Simulation summary

Task: estimate the rVV10 result for C26H28N4O2 [P21/c, No. 14] (at 1 GPa) (remark: without LO-TO splitting).
Answer: highest zone-center phonon frequency 3144 cm-1

Q: What does SevenNet-0 (machine-learned potential) give for RbKNaAuF6 [F-43m, No. 216] (remark: without LO-TO splitting)?
A: The highest zone-center phonon frequency is 451 cm-1.

Q: What does HISS give for CuAuInSn2 [P3m1, No. 156] (remark: without LO-TO splitting)?
A: The highest zone-center phonon frequency is 190 cm-1.

Q: What does MACE-MPA-0 (machine-learned potential) give for SnPb3Se2Te2 [Cmmm, No. 65] (remark: without LO-TO splitting)?
A: The highest zone-center phonon frequency is 117 cm-1.

Task: estimate the PBEsol result for MgZn3Hg2S6 [P1] (remark: without LO-TO splitting).
Answer: highest zone-center phonon frequency 354 cm-1

Task: estimate the HSE06 result for TaNbZn6 [P4/mmm] (remark: without LO-TO splitting).
Answer: highest zone-center phonon frequency 243 cm-1

Q: What does SevenNet-l3i5 (machine-learned potential) give for CaF2-type nickel disilicide (-0.75% biaxial strain in the (001) plane) (remark: without LO-TO splitting)?
A: The highest zone-center phonon frequency is 282 cm-1.

Q: What does PBEsol give for CaAgAs2 [P4/nmm, No. 129] (remark: without LO-TO splitting)?
A: The highest zone-center phonon frequency is 201 cm-1.

Q: What does MACE-MPA-0 (machine-learned potential) give for Cu6Si2O7 [C2/m] (remark: without LO-TO splitting)?
A: The highest zone-center phonon frequency is 1094 cm-1.

Q: What does PBEsol give for V3Ru4Zn [R-3m, No. 166] (remark: without LO-TO splitting)?
A: The highest zone-center phonon frequency is 264 cm-1.

Task: estimate the PBEsol result for WMoPt2 [Cmmm, No. 65] (remark: without LO-TO splitting).
Answer: highest zone-center phonon frequency 196 cm-1

Q: What does PBEsol give for BaCaTi2O6 [Pmm2, No. 25] (remark: without LO-TO splitting)?
A: The highest zone-center phonon frequency is 790 cm-1.